Relaxed structures from a DFT study of S on Ru's site at the basal ⟨a⟩ edge dislocation in Ru (P63/mmc)

They can include metastable forms and reference structures, such as a clean host or a free molecule. Learned potentials proposed many of the starting structures, and made any amorphous part.

The defect in the dipole's cell (Ru743S), relaxed in PBEsol with the first 500 atoms held:
744
Lattice="41.8698 0 0 0.0729 25.5336 2.3305 0 0 9.3219" pbc="T T T"
Ru 9.901 5.577 0.554
Ru 4.471 1.298 0.74
Ru 15.733 1.311 0.733
Ru 7.262 1.406 0.698
Ru 10.095 1.443 0.69
Ru 12.938 1.419 0.696
Ru 4.173 5.471 0.749
Ru 16.022 5.474 0.738
Ru 7.103 5.578 0.681
Ru 13.245 5.621 0.669
Ru 21.319 1.009 0.784
Ru 40.768 1.008 0.784
Ru 1.676 1.15 0.764
Ru 18.534 1.159 0.763
Ru 29.698 4.915 0.788
Ru 32.416 4.92 0.789
Ru 26.981 4.971 0.786
Ru 35.134 4.976 0.785
Ru 24.264 5.072 0.781
Ru 37.849 5.077 0.781
Ru 21.541 5.201 0.775
Ru 40.57 5.202 0.775
Ru 1.43 5.335 0.768
Ru 18.815 5.339 0.767
Ru 8.628 3.496 1.405
Ru 11.547 3.532 1.365
Ru 0.19 3.17 1.537
Ru 20.036 3.173 1.536
Ru 2.963 3.311 1.514
Ru 17.249 3.324 1.504
Ru 5.788 3.47 1.456
Ru 14.428 3.473 1.461
Ru 31.063 7.032 1.546
Ru 25.691 7.139 1.548
Ru 28.376 7.061 1.546
Ru 33.751 7.065 1.547
Ru 36.436 7.144 1.549
Ru 23.187 11.537 1.545
Ru 38.963 11.541 1.546
Ru 22.799 3.031 1.552
Ru 39.3 3.033 1.553
Ru 23.013 7.254 1.551
Ru 39.115 7.257 1.551
Ru 20.35 7.39 1.56
Ru 41.782 7.389 1.557
Ru 2.553 7.53 1.575
Ru 17.712 7.539 1.58
Ru 5.15 7.698 1.622
Ru 15.136 7.723 1.636
Ru 20.576 11.691 1.563
Ru 41.578 11.687 1.561
Ru 2.316 11.837 1.58
Ru 17.971 11.848 1.583
Ru 4.92 11.984 1.602
Ru 15.368 11.998 1.605
Ru 7.533 12.089 1.621
Ru 10.146 12.115 1.636
Ru 12.755 12.094 1.623
Ru 20.738 16.004 1.55
Ru 41.43 16 1.55
Ru 2.19 16.139 1.56
Ru 18.112 16.15 1.561
Ru 4.835 16.262 1.568
Ru 7.493 16.35 1.574
Ru 15.468 16.273 1.569
Ru 10.153 16.38 1.577
Ru 12.812 16.356 1.575
Ru 7.663 7.888 1.708
Ru 12.62 7.874 1.74
Ru 10.159 7.818 1.769
Ru 11.422 5.6 2.842
Ru 8.68 5.588 2.918
Ru 8.665 1.425 3.028
Ru 11.523 1.447 3.008
Ru 14.332 1.374 3.049
Ru 5.598 5.536 3.048
Ru 22.711 0.936 3.125
Ru 39.378 0.937 3.123
Ru 0.287 1.079 3.105
Ru 19.927 1.083 3.104
Ru 3.072 1.224 3.084
Ru 17.135 1.235 3.081
Ru 5.876 1.366 3.051
Ru 28.34 4.937 3.118
Ru 31.057 4.91 3.119
Ru 33.775 4.941 3.117
Ru 25.622 5.018 3.114
Ru 36.492 5.023 3.114
Ru 22.904 5.135 3.109
Ru 39.209 5.138 3.109
Ru 0.062 5.268 3.103
Ru 20.179 5.269 3.102
Ru 2.804 5.402 3.094
Ru 17.424 5.408 3.087
Ru 14.637 5.551 3.055
Ru 28.409 9.181 3.082
Ru 33.728 9.185 3.083
Ru 25.753 9.265 3.088
Ru 36.386 9.271 3.089
Ru 23.11 9.389 3.096
Ru 39.031 9.393 3.096
Ru 20.483 9.535 3.108
Ru 41.662 9.532 3.106
Ru 2.405 9.682 3.123
Ru 17.877 9.694 3.126
Ru 20.646 13.848 3.094
Ru 41.514 13.845 3.095
Ru 2.259 13.991 3.11
Ru 18.035 14.002 3.112
Ru 4.883 14.128 3.126
Ru 15.413 14.139 3.127
Ru 7.516 14.218 3.138
Ru 12.781 14.225 3.141
Ru 10.149 14.255 3.145
Ru 2.106 18.274 3.105
Ru 18.208 18.285 3.106
Ru 4.784 18.389 3.108
Ru 15.529 18.399 3.109
Ru 7.47 18.469 3.11
Ru 10.157 18.503 3.111
Ru 12.845 18.476 3.11
Ru 1.918 22.499 3.104
Ru 18.419 22.509 3.104
Ru 4.67 22.621 3.091
Ru 15.664 22.633 3.09
Ru 7.418 22.709 3.08
Ru 10.166 22.745 3.076
Ru 12.916 22.717 3.08
Ru 4.992 9.849 3.151
Ru 15.295 9.866 3.158
Ru 7.577 9.971 3.202
Ru 10.145 9.992 3.228
Ru 12.716 9.982 3.209
Ru 10.095 3.496 3.707
Ru 12.965 3.523 3.729
Ru 4.374 3.387 3.818
Ru 15.847 3.402 3.819
Ru 7.219 3.535 3.766
Ru 6.004 24.78 3.836
Ru 14.339 24.794 3.835
Ru 8.776 24.852 3.818
Ru 11.563 24.857 3.816
Ru 24.178 2.965 3.89
Ru 37.924 2.969 3.89
Ru 21.42 3.101 3.875
Ru 40.679 3.101 3.876
Ru 1.574 3.241 3.858
Ru 18.645 3.248 3.851
Ru 29.719 7.038 3.877
Ru 32.407 7.041 3.877
Ru 27.032 7.095 3.877
Ru 35.094 7.098 3.878
Ru 24.351 7.192 3.88
Ru 37.776 7.198 3.88
Ru 21.679 7.32 3.885
Ru 40.451 7.322 3.884
Ru 1.236 7.458 3.894
Ru 19.028 7.463 3.896
Ru 3.858 7.61 3.922
Ru 16.419 7.627 3.931
Ru 21.881 11.614 3.884
Ru 40.271 11.614 3.884
Ru 1.012 11.762 3.901
Ru 19.273 11.769 3.903
Ru 3.618 11.914 3.922
Ru 16.671 11.926 3.925
Ru 6.225 12.043 3.942
Ru 14.065 12.057 3.946
Ru 0.873 16.07 3.886
Ru 19.427 16.079 3.886
Ru 3.511 16.205 3.895
Ru 16.792 16.215 3.895
Ru 6.163 16.311 3.901
Ru 14.141 16.321 3.902
Ru 8.823 16.374 3.906
Ru 11.482 16.376 3.906
Ru 0.649 20.329 3.881
Ru 19.677 20.339 3.882
Ru 3.369 20.455 3.876
Ru 16.955 20.466 3.876
Ru 6.086 20.557 3.871
Ru 8.803 20.618 3.868
Ru 11.521 20.618 3.868
Ru 14.239 20.567 3.871
Ru 0.451 24.524 3.873
Ru 19.899 24.53 3.872
Ru 3.228 24.663 3.855
Ru 17.116 24.674 3.852
Ru 6.408 7.809 3.983
Ru 13.884 7.835 4.021
Ru 8.841 12.116 3.961
Ru 11.449 12.112 3.962
Ru 8.9 7.882 4.086
Ru 11.399 7.853 4.086
Ru 10.269 5.571 5.209
Ru 13.051 5.58 5.301
Ru 21.319 1.009 5.445
Ru 40.768 1.008 5.445
Ru 1.677 1.151 5.426
Ru 18.533 1.158 5.423
Ru 4.471 1.296 5.399
Ru 15.732 1.314 5.398
Ru 7.263 1.408 5.362
Ru 10.099 1.441 5.35
Ru 12.938 1.415 5.354
Ru 29.699 4.918 5.45
Ru 32.417 4.917 5.449
Ru 26.981 4.971 5.446
Ru 35.133 4.976 5.447
Ru 24.264 5.072 5.442
Ru 37.85 5.078 5.442
Ru 21.542 5.2 5.436
Ru 40.57 5.203 5.437
Ru 1.424 5.335 5.429
Ru 18.805 5.34 5.428
Ru 4.2 5.466 5.408
Ru 16.055 5.485 5.403
Ru 6.974 5.611 5.356
Ru 27.08 9.217 5.416
Ru 35.058 9.222 5.416
Ru 24.429 9.324 5.422
Ru 37.711 9.328 5.423
Ru 21.794 9.461 5.431
Ru 40.349 9.462 5.431
Ru 1.101 9.605 5.444
Ru 19.177 9.613 5.447
Ru 21.949 13.77 5.415
Ru 40.21 13.77 5.416
Ru 0.951 13.918 5.433
Ru 19.341 13.926 5.434
Ru 3.57 14.062 5.449
Ru 0.77 18.21 5.434
Ru 19.542 18.219 5.433
Ru 3.444 18.335 5.437
Ru 16.87 18.346 5.438
Ru 6.126 18.435 5.439
Ru 14.188 18.442 5.44
Ru 8.813 18.493 5.441
Ru 11.502 18.498 5.441
Ru 0.54 22.431 5.442
Ru 19.799 22.439 5.442
Ru 3.295 22.563 5.428
Ru 17.041 22.574 5.428
Ru 6.044 22.671 5.416
Ru 8.793 22.734 5.408
Ru 11.54 22.739 5.406
Ru 14.29 22.681 5.415
Ru 3.703 9.761 5.466
Ru 16.585 9.782 5.469
Ru 6.28 9.925 5.505
Ru 14.003 9.938 5.516
Ru 16.725 14.076 5.45
Ru 6.198 14.183 5.463
Ru 8.833 14.246 5.474
Ru 14.098 14.19 5.466
Ru 11.465 14.251 5.474
Ru 8.864 9.995 5.552
Ru 11.425 9.997 5.553
Ru 8.654 3.524 6.037
Ru 5.778 3.46 6.131
Ru 11.563 3.492 6.06
Ru 14.411 3.491 6.104
Ru 10.173 24.868 6.145
Ru 22.8 3.03 6.213
Ru 39.301 3.033 6.214
Ru 0.189 3.17 6.199
Ru 20.034 3.174 6.195
Ru 2.968 3.313 6.171
Ru 17.253 3.323 6.17
Ru 31.063 7.032 6.207
Ru 25.691 7.139 6.209
Ru 28.375 7.061 6.207
Ru 33.75 7.065 6.208
Ru 36.436 7.144 6.209
Ru 23.013 7.254 6.212
Ru 39.115 7.258 6.212
Ru 20.35 7.39 6.219
Ru 41.782 7.389 6.219
Ru 2.556 7.528 6.234
Ru 17.717 7.541 6.242
Ru 23.187 11.538 6.206
Ru 38.963 11.541 6.207
Ru 20.576 11.691 6.224
Ru 41.578 11.687 6.222
Ru 2.316 11.837 6.241
Ru 17.971 11.849 6.244
Ru 20.739 16.005 6.21
Ru 41.43 15.999 6.211
Ru 2.19 16.139 6.221
Ru 18.112 16.15 6.222
Ru 4.835 16.262 6.229
Ru 7.493 16.349 6.235
Ru 15.468 16.273 6.23
Ru 10.152 16.38 6.238
Ru 12.812 16.356 6.235
Ru 2.01 20.394 6.209
Ru 18.316 20.404 6.209
Ru 4.727 20.509 6.204
Ru 15.597 20.52 6.204
Ru 7.445 20.594 6.2
Ru 10.162 20.626 6.198
Ru 12.879 20.6 6.2
Ru 21.291 24.456 6.213
Ru 40.931 24.453 6.213
Ru 1.84 24.595 6.194
Ru 18.507 24.604 6.193
Ru 4.617 24.726 6.174
Ru 15.727 24.736 6.174
Ru 7.388 24.823 6.159
Ru 12.949 24.831 6.153
Ru 5.148 7.696 6.282
Ru 15.139 7.734 6.302
Ru 4.92 11.984 6.263
Ru 15.369 11.998 6.266
Ru 7.533 12.088 6.28
Ru 10.145 12.115 6.297
Ru 12.755 12.094 6.286
Ru 10.139 7.82 6.431
Ru 7.669 7.877 6.381
Ru 12.633 7.89 6.387
Ru 8.727 5.606 7.514
Ru 11.46 5.591 7.553
Ru 3.073 1.223 7.745
Ru 17.135 1.237 7.741
Ru 5.872 1.363 7.715
Ru 8.673 1.441 7.674
Ru 11.529 1.432 7.689
Ru 14.325 1.382 7.705
Ru 5.578 5.539 7.727
Ru 14.614 5.551 7.693
Ru 28.409 9.181 7.743
Ru 33.728 9.184 7.744
Ru 25.753 9.266 7.749
Ru 7.418 22.709 7.742
Ru 10.167 22.744 7.737
Ru 12.915 22.716 7.74
Ru 22.712 0.935 7.785
Ru 39.378 0.937 7.785
Ru 0.286 1.079 7.766
Ru 19.926 1.083 7.765
Ru 28.34 4.937 7.779
Ru 31.057 4.91 7.78
Ru 33.775 4.941 7.779
Ru 25.622 5.018 7.775
Ru 36.492 5.023 7.775
Ru 22.904 5.135 7.77
Ru 39.209 5.138 7.77
Ru 0.06 5.268 7.764
Ru 20.178 5.269 7.763
Ru 2.807 5.401 7.752
Ru 17.427 5.41 7.752
Ru 36.386 9.271 7.75
Ru 23.109 9.389 7.757
Ru 39.031 9.393 7.757
Ru 20.483 9.535 7.768
Ru 41.662 9.532 7.768
Ru 2.405 9.682 7.783
Ru 17.878 9.694 7.788
Ru 4.992 9.846 7.812
Ru 15.296 9.871 7.82
Ru 20.646 13.849 7.755
Ru 41.515 13.844 7.756
Ru 2.259 13.991 7.771
Ru 18.035 14.002 7.772
Ru 4.883 14.127 7.786
Ru 15.413 14.14 7.789
Ru 7.516 14.219 7.8
Ru 12.781 14.225 7.801
Ru 10.149 14.255 7.806
Ru 2.105 18.275 7.767
Ru 18.207 18.285 7.767
Ru 4.785 18.389 7.769
Ru 15.53 18.399 7.77
Ru 7.469 18.47 7.771
Ru 10.158 18.503 7.772
Ru 12.845 18.476 7.771
Ru 1.919 22.499 7.765
Ru 18.419 22.508 7.765
Ru 4.671 22.622 7.751
Ru 15.664 22.633 7.752
Ru 7.572 9.978 7.861
Ru 10.147 9.992 7.889
Ru 12.711 9.979 7.872
Ru 7.233 3.523 8.403
Ru 10.09 3.501 8.373
Ru 12.978 3.547 8.415
Ru 21.419 3.101 8.536
Ru 40.678 3.101 8.538
Ru 1.576 3.241 8.517
Ru 18.647 3.249 8.515
Ru 4.365 3.387 8.488
Ru 15.836 3.402 8.469
Ru 29.719 7.039 8.538
Ru 32.407 7.04 8.538
Ru 27.032 7.094 8.539
Ru 35.094 7.1 8.539
Ru 24.351 7.193 8.541
Ru 37.776 7.197 8.541
Ru 21.679 7.32 8.545
Ru 40.451 7.322 8.545
Ru 21.881 11.613 8.545
Ru 40.271 11.614 8.545
Ru 0.873 16.071 8.547
Ru 19.428 16.078 8.547
Ru 0.649 20.33 8.542
Ru 19.678 20.338 8.543
Ru 3.37 20.455 8.537
Ru 16.956 20.466 8.537
Ru 6.086 20.557 8.532
Ru 8.803 20.615 8.529
Ru 11.521 20.622 8.529
Ru 14.238 20.566 8.532
Ru 0.45 24.524 8.534
Ru 19.899 24.531 8.533
Ru 3.229 24.663 8.515
Ru 17.116 24.675 8.513
Ru 6.003 24.781 8.498
Ru 8.778 24.85 8.479
Ru 14.338 24.793 8.495
Ru 11.565 24.858 8.479
Ru 24.178 2.964 8.551
Ru 37.923 2.969 8.551
Ru 1.237 7.458 8.554
Ru 19.03 7.463 8.559
Ru 3.858 7.607 8.583
Ru 16.42 7.631 8.595
Ru 1.012 11.762 8.562
Ru 19.273 11.769 8.564
Ru 3.618 11.912 8.583
Ru 16.671 11.928 8.587
Ru 6.224 12.047 8.604
Ru 8.841 12.112 8.62
Ru 11.449 12.118 8.625
Ru 14.064 12.053 8.607
Ru 3.511 16.204 8.556
Ru 16.792 16.216 8.557
Ru 6.163 16.312 8.562
Ru 14.141 16.32 8.564
Ru 8.823 16.373 8.567
Ru 11.483 16.377 8.567
Ru 6.411 7.811 8.66
Ru 13.888 7.837 8.66
Ru 8.905 7.877 8.739
Ru 11.405 7.865 8.753
Ru 27.08 9.218 10.076
Ru 35.058 9.221 10.077
Ru 24.429 9.323 10.083
Ru 37.71 9.328 10.084
Ru 21.794 9.461 10.093
Ru 40.349 9.461 10.092
Ru 1.102 9.605 10.105
Ru 19.177 9.613 10.107
Ru 3.701 9.763 10.126
Ru 16.581 9.779 10.133
Ru 21.949 13.771 10.076
Ru 40.21 13.77 10.077
Ru 0.951 13.918 10.094
Ru 19.341 13.926 10.095
Ru 3.57 14.063 10.11
Ru 16.725 14.075 10.112
Ru 6.198 14.181 10.124
Ru 8.833 14.248 10.134
Ru 11.465 14.249 10.136
Ru 14.098 14.192 10.126
Ru 0.77 18.21 10.094
Ru 19.542 18.219 10.095
Ru 3.444 18.335 10.098
Ru 16.87 18.346 10.099
Ru 6.126 18.434 10.101
Ru 14.188 18.444 10.101
Ru 8.813 18.495 10.102
Ru 11.502 18.497 10.102
Ru 0.54 22.431 10.102
Ru 19.8 22.439 10.104
Ru 3.295 22.563 10.089
Ru 17.041 22.575 10.089
Ru 6.044 22.671 10.077
Ru 8.793 22.735 10.068
Ru 11.541 22.739 10.069
Ru 14.289 22.68 10.076
Ru 6.283 9.923 10.167
Ru 14.004 9.938 10.177
Ru 8.863 10.001 10.21
Ru 11.424 9.991 10.218
Ru 4.617 24.724 10.837
Ru 15.725 24.739 10.833
Ru 7.392 24.823 10.816
Ru 12.953 24.833 10.817
Ru 10.167 24.869 10.807
Ru 2.01 20.394 10.87
Ru 18.316 20.404 10.87
Ru 4.728 20.509 10.865
Ru 15.597 20.52 10.865
Ru 7.445 20.593 10.861
Ru 10.162 20.626 10.859
Ru 12.88 20.6 10.861
Ru 21.292 24.456 10.874
Ru 40.932 24.453 10.874
Ru 1.84 24.595 10.855
Ru 18.506 24.604 10.854
Ru 29.667 0.635 0.804
Ru 32.426 0.643 0.804
Ru 26.883 0.741 0.803
Ru 35.215 0.753 0.802
Ru 24.096 0.874 0.794
Ru 37.996 0.879 0.794
Ru 28.437 11.318 1.531
Ru 31.073 11.271 1.531
Ru 33.709 11.322 1.532
Ru 25.806 11.403 1.539
Ru 36.34 11.41 1.541
Ru 31.073 15.538 1.541
Ru 33.647 15.549 1.518
Ru 28.513 15.554 1.509
Ru 25.935 15.69 1.534
Ru 36.222 15.703 1.537
Ru 23.348 15.85 1.544
Ru 38.815 15.853 1.546
Ru 28.312 2.808 1.566
Ru 31.05 2.762 1.569
Ru 33.792 2.815 1.565
Ru 25.558 2.904 1.559
Ru 36.545 2.912 1.559
Ru 28.651 17.64 2.996
Ru 33.511 17.659 2.993
Ru 31.075 18.272 2.984
Ru 31.041 0.619 3.131
Ru 28.283 0.668 3.136
Ru 33.819 0.684 3.134
Ru 25.488 0.806 3.129
Ru 36.606 0.814 3.128
Ru 31.068 9.157 3.085
Ru 28.463 13.43 3.069
Ru 31.079 13.402 3.063
Ru 33.691 13.437 3.074
Ru 25.856 13.549 3.073
Ru 36.298 13.558 3.075
Ru 23.254 13.696 3.082
Ru 38.903 13.699 3.084
Ru 26.113 17.849 3.06
Ru 36.055 17.863 3.069
Ru 23.504 18.004 3.09
Ru 38.671 18.007 3.094
Ru 20.87 18.145 3.101
Ru 41.311 18.139 3.101
Ru 26.727 22.101 3.145
Ru 35.501 22.108 3.139
Ru 23.927 22.229 3.127
Ru 38.289 22.231 3.127
Ru 21.169 22.37 3.115
Ru 41.042 22.365 3.114
Ru 29.579 21.94 3.173
Ru 32.673 21.957 3.188
Ru 29.809 15.5 3.82
Ru 32.347 15.513 3.825
Ru 26.939 2.848 3.892
Ru 29.683 2.778 3.898
Ru 32.419 2.783 3.896
Ru 35.166 2.857 3.891
Ru 27.119 11.344 3.865
Ru 29.755 11.274 3.86
Ru 32.39 11.277 3.861
Ru 35.027 11.351 3.868
Ru 24.495 11.469 3.874
Ru 37.652 11.475 3.875
Ru 27.227 15.614 3.854
Ru 34.931 15.628 3.862
Ru 24.648 15.775 3.868
Ru 37.512 15.783 3.871
Ru 22.046 15.927 3.878
Ru 40.119 15.926 3.879
Ru 27.815 19.918 3.929
Ru 34.418 19.918 3.929
Ru 25.117 20.07 3.899
Ru 37.084 20.075 3.895
Ru 22.38 20.201 3.888
Ru 39.82 20.197 3.888
Ru 31.116 23.975 3.915
Ru 28.285 24.096 3.907
Ru 33.961 24.115 3.904
Ru 25.459 24.25 3.894
Ru 36.771 24.258 3.894
Ru 22.673 24.389 3.886
Ru 39.553 24.389 3.885
S 31.093 19.658 4.823
Ru 29.857 17.557 5.329
Ru 32.299 17.581 5.325
Ru 29.738 9.155 5.417
Ru 32.399 9.157 5.418
Ru 29.766 13.395 5.392
Ru 32.389 13.399 5.392
Ru 27.155 13.48 5.398
Ru 34.997 13.493 5.402
Ru 24.554 13.619 5.407
Ru 37.6 13.625 5.409
Ru 27.362 17.753 5.366
Ru 34.797 17.777 5.397
Ru 24.807 17.926 5.411
Ru 37.363 17.933 5.417
Ru 22.19 18.076 5.426
Ru 39.988 18.073 5.428
Ru 39.668 22.298 5.449
Ru 29.672 0.638 5.464
Ru 32.427 0.643 5.463
Ru 26.885 0.737 5.463
Ru 35.216 0.753 5.462
Ru 24.098 0.873 5.455
Ru 37.996 0.879 5.455
Ru 31.114 21.851 5.486
Ru 28.121 22.004 5.482
Ru 34.115 22.027 5.47
Ru 25.319 22.162 5.465
Ru 36.9 22.168 5.465
Ru 22.546 22.299 5.451
Ru 28.313 2.805 6.225
Ru 31.052 2.769 6.231
Ru 33.791 2.812 6.226
Ru 25.559 2.906 6.219
Ru 36.546 2.914 6.219
Ru 28.436 11.3 6.195
Ru 31.073 11.276 6.192
Ru 33.711 11.307 6.197
Ru 25.805 11.402 6.2
Ru 36.341 11.41 6.201
Ru 28.5 15.538 6.173
Ru 31.082 15.481 6.159
Ru 33.654 15.556 6.184
Ru 25.932 15.689 6.194
Ru 36.226 15.704 6.198
Ru 23.346 15.849 6.204
Ru 38.816 15.854 6.206
Ru 26.473 20.003 6.248
Ru 35.729 20.013 6.245
Ru 23.74 20.134 6.221
Ru 38.462 20.134 6.221
Ru 21.025 20.268 6.216
Ru 41.173 20.262 6.216
Ru 32.527 24.041 6.229
Ru 26.864 24.168 6.228
Ru 35.375 24.185 6.229
Ru 24.068 24.317 6.221
Ru 38.161 24.321 6.22
Ru 29.209 19.834 6.328
Ru 33.023 19.872 6.307
Ru 29.712 24.001 6.254
Ru 31.032 17.614 7.649
Ru 31.068 9.15 7.748
Ru 28.463 13.432 7.73
Ru 31.076 13.392 7.728
Ru 33.689 13.437 7.732
Ru 25.854 13.544 7.733
Ru 36.298 13.557 7.736
Ru 23.253 13.695 7.743
Ru 38.903 13.698 7.745
Ru 28.6 17.64 7.669
Ru 33.531 17.673 7.69
Ru 26.089 17.839 7.721
Ru 36.062 17.857 7.73
Ru 31.047 0.619 7.798
Ru 28.278 0.678 7.79
Ru 33.817 0.695 7.796
Ru 25.487 0.807 7.789
Ru 36.608 0.818 7.787
Ru 23.502 18.004 7.75
Ru 38.671 18.005 7.753
Ru 20.868 18.145 7.761
Ru 41.313 18.14 7.763
Ru 32.66 21.967 7.831
Ru 26.726 22.091 7.807
Ru 35.5 22.1 7.811
Ru 23.933 22.229 7.789
Ru 38.287 22.232 7.786
Ru 21.168 22.37 7.775
Ru 41.042 22.365 7.775
Ru 29.658 21.877 7.881
Ru 27.12 11.347 8.527
Ru 29.754 11.279 8.524
Ru 32.392 11.282 8.524
Ru 35.026 11.354 8.528
Ru 24.495 11.469 8.535
Ru 37.652 11.475 8.536
Ru 29.791 15.516 8.498
Ru 32.359 15.523 8.497
Ru 27.214 15.599 8.516
Ru 34.933 15.622 8.518
Ru 24.642 15.772 8.53
Ru 37.516 15.782 8.533
Ru 22.045 15.928 8.54
Ru 40.119 15.926 8.54
Ru 22.38 20.202 8.549
Ru 39.813 20.198 8.548
Ru 22.674 24.388 8.545
Ru 39.552 24.389 8.546
Ru 29.683 2.779 8.559
Ru 32.419 2.784 8.56
Ru 26.937 2.85 8.553
Ru 35.168 2.859 8.553
Ru 27.858 19.925 8.61
Ru 34.274 19.97 8.608
Ru 25.121 20.071 8.559
Ru 37.103 20.07 8.559
Ru 31.123 23.992 8.59
Ru 28.303 24.087 8.558
Ru 33.957 24.121 8.561
Ru 25.462 24.247 8.556
Ru 36.772 24.256 8.555
Ru 31.512 19.846 8.698
Ru 32.291 17.622 10.02
Ru 27.357 17.745 10.038
Ru 29.871 17.652 9.975
Ru 34.799 17.763 10.039
Ru 29.738 9.155 10.079
Ru 32.399 9.158 10.079
Ru 29.774 13.409 10.059
Ru 32.377 13.418 10.06
Ru 27.157 13.485 10.062
Ru 34.997 13.491 10.061
Ru 24.554 13.619 10.069
Ru 37.6 13.627 10.072
Ru 24.809 17.927 10.074
Ru 37.364 17.936 10.08
Ru 22.19 18.075 10.087
Ru 39.987 18.072 10.09
Ru 28.13 22.022 10.142
Ru 25.32 22.163 10.128
Ru 36.9 22.165 10.124
Ru 22.548 22.299 10.111
Ru 39.666 22.298 10.11
Ru 31.118 21.858 10.234
Ru 34.092 22.055 10.152
Ru 32.984 19.872 10.947
Ru 26.485 20.006 10.909
Ru 35.711 20.012 10.896
Ru 23.736 20.134 10.883
Ru 38.463 20.135 10.884
Ru 21.028 20.268 10.877
Ru 41.17 20.262 10.876
Ru 29.695 24.033 10.903
Ru 32.533 24.032 10.907
Ru 26.863 24.177 10.887
Ru 35.375 24.194 10.889
Ru 24.065 24.318 10.883
Ru 38.162 24.322 10.882
Ru 29.201 19.854 10.961
